{"formula": "AcBaF₈K₂", "sg": "I4̄m2, tetragonal", "xc": "HSE06", "maximum absolute local magnetic moment on F (atomic-sphere integration) [μB]": 0.12}
{"formula": "BiCu₂O₃", "sg": "P2₁/c, monoclinic", "xc": "HSE06", "maximum absolute local magnetic moment on Cu (atomic-sphere integration) [μB]": 0.71, "maximum absolute local magnetic moment on O (atomic-sphere integration) [μB]": 0.13}
{"formula": "NaO₆PdTe", "sg": "P3̄1c, trigonal", "xc": "HSE06", "maximum absolute local magnetic moment on O (atomic-sphere integration) [μB]": 0.29, "maximum absolute local magnetic moment on Pd (atomic-sphere integration) [μB]": 0.24}
{"formula": "F₄K₂Li", "sg": "C2/m, monoclinic", "xc": "HSE06", "maximum absolute local magnetic moment on F (atomic-sphere integration) [μB]": 0.41}
{"formula": "TlSrFe2Cl8", "sg": "C2/m", "xc": "HSE06", "maximum absolute local magnetic moment on Fe (atomic-sphere integration) [μB]": 4.06, "maximum absolute local magnetic moment on Cl (atomic-sphere integration) [μB]": 0.20}
{"formula": "Ce₃K₄NaS₈", "sg": "R3̄m, rhombohedral", "xc": "HSE06", "maximum absolute local magnetic moment on Ce (atomic-sphere integration) [μB]": 0.99}
{"formula": "Ca5(O2)(PO4)3", "sg": "P63/m", "xc": "HSE06", "maximum absolute local magnetic moment on O (atomic-sphere integration) [μB]": 0.35}
{"formula": "Rb3AgCu2Cl8", "sg": "P-3m1", "xc": "HSE06", "maximum absolute local magnetic moment on Cu (atomic-sphere integration) [μB]": 0.68}
{"formula": "Rb3CuCd2Cl9", "sg": "P-3m1", "xc": "HSE06", "maximum absolute local magnetic moment on Cu (atomic-sphere integration) [μB]": 0.71}
{"formula": "F₆YZn", "sg": "Fm3̄m, cubic", "xc": "HSE06", "maximum absolute local magnetic moment on Zn (atomic-sphere integration) [μB]": 0.36, "maximum absolute local magnetic moment on F (atomic-sphere integration) [μB]": 0.11}
{"formula": "Ag₂Cs₃F₉Y", "sg": "P3̄m1, trigonal", "xc": "HSE06", "maximum absolute local magnetic moment on Ag (atomic-sphere integration) [μB]": 0.33, "maximum absolute local magnetic moment on F (atomic-sphere integration) [μB]": 0.19}
{"formula": "BaCr₂O₈Sc", "sg": "P3̄m1, trigonal", "xc": "HSE06", "maximum absolute local magnetic moment on Cr (atomic-sphere integration) [μB]": 0.77}
{"formula": "Cl₈CsFe₂Pb", "sg": "P1̄, triclinic", "xc": "HSE06", "maximum absolute local magnetic moment on Fe (atomic-sphere integration) [μB]": 4.06, "maximum absolute local magnetic moment on Cl (atomic-sphere integration) [μB]": 0.18}
{"formula": "Ba₃LaO₉Ti₂", "sg": "P3̄m1, trigonal", "xc": "HSE06", "maximum absolute local magnetic moment on O (atomic-sphere integration) [μB]": 0.59}
{"formula": "Cr₃CuO₈", "sg": "C2/m, monoclinic", "xc": "HSE06", "maximum absolute local magnetic moment on Cr (atomic-sphere integration) [μB]": 2.41, "maximum absolute local magnetic moment on Cu (atomic-sphere integration) [μB]": 0.65, "maximum absolute local magnetic moment on O (atomic-sphere integration) [μB]": 0.10}
{"formula": "Cl₈H₂MnRb", "sg": "P1̄, triclinic", "xc": "HSE06", "maximum absolute local magnetic moment on Mn (atomic-sphere integration) [μB]": 3.14, "maximum absolute local magnetic moment on Cl (atomic-sphere integration) [μB]": 0.41}
{"formula": "Ba2BiF8", "sg": "Imm2", "xc": "HSE06", "maximum absolute local magnetic moment on Bi (atomic-sphere integration) [μB]": 0.14, "maximum absolute local magnetic moment on F (atomic-sphere integration) [μB]": 0.13}
{"formula": "Cs₃F₈Hf", "sg": "I4̄2m, tetragonal", "xc": "HSE06", "maximum absolute local magnetic moment on F (atomic-sphere integration) [μB]": 0.23}
{"formula": "ClY", "sg": "R3̄m, rhombohedral", "xc": "HSE06", "maximum absolute local magnetic moment on Y (atomic-sphere integration) [μB]": 0.15}
{"formula": "Br₄FeLi₂", "sg": "Cmmm, orthorhombic", "xc": "HSE06", "maximum absolute local magnetic moment on Fe (atomic-sphere integration) [μB]": 3.64}
{"formula": "KO₁₄P₄V₂", "sg": "P1̄, triclinic", "xc": "HSE06", "maximum absolute local magnetic moment on V (atomic-sphere integration) [μB]": 1.52}
{"formula": "Na₄O₅Pa", "sg": "I4/m, tetragonal", "xc": "HSE06", "maximum absolute local magnetic moment on O (atomic-sphere integration) [μB]": 0.35, "maximum absolute local magnetic moment on Pa (atomic-sphere integration) [μB]": 0.10}
{"formula": "BrCe₂ClO₂", "sg": "P4mm, tetragonal", "xc": "HSE06", "maximum absolute local magnetic moment on Ce (atomic-sphere integration) [μB]": 0.94}
{"formula": "K₂O₃Rh", "sg": "P6₃/mcm, hexagonal", "xc": "HSE06", "maximum absolute local magnetic moment on Rh (atomic-sphere integration) [μB]": 0.52, "maximum absolute local magnetic moment on O (atomic-sphere integration) [μB]": 0.11}
{"formula": "La₄O₁₉Rh₆", "sg": "I23, cubic", "xc": "HSE06", "maximum absolute local magnetic moment on Rh (atomic-sphere integration) [μB]": 0.77, "maximum absolute local magnetic moment on O (atomic-sphere integration) [μB]": 0.25}
{"formula": "Ag₂Cl₈IrSr", "sg": "P2/m, monoclinic", "xc": "HSE06", "maximum absolute local magnetic moment on Ir (atomic-sphere integration) [μB]": 0.36, "maximum absolute local magnetic moment on Cl (atomic-sphere integration) [μB]": 0.11}
{"formula": "AgBr₈Li₆", "sg": "Fm3̄m, cubic", "xc": "HSE06", "maximum absolute local magnetic moment on Ag (atomic-sphere integration) [μB]": 0.29, "maximum absolute local magnetic moment on Br (atomic-sphere integration) [μB]": 0.11}
{"formula": "Cd₂F₆K", "sg": "P3̄1m, trigonal", "xc": "HSE06", "maximum absolute local magnetic moment on F (atomic-sphere integration) [μB]": 0.21, "maximum absolute local magnetic moment on Cd (atomic-sphere integration) [μB]": 0.11}
{"formula": "Cl₉CrCu₂K₃", "sg": "P3̄m1, trigonal", "xc": "HSE06", "maximum absolute local magnetic moment on Cr (atomic-sphere integration) [μB]": 2.92, "maximum absolute local magnetic moment on Cu (atomic-sphere integration) [μB]": 0.34, "maximum absolute local magnetic moment on Cl (atomic-sphere integration) [μB]": 0.13}
{"formula": "K₃NaO₆Rh₂", "sg": "C2/m, monoclinic", "xc": "HSE06", "maximum absolute local magnetic moment on Rh (atomic-sphere integration) [μB]": 0.59, "maximum absolute local magnetic moment on O (atomic-sphere integration) [μB]": 0.11}